{"formula": "CoIrV", "sg": "P6₃/mmc", "case": "-0.75% biaxial strain parallel to (0001)", "xc": "r2SCAN", "volume [Å³ per atom]": 12.2}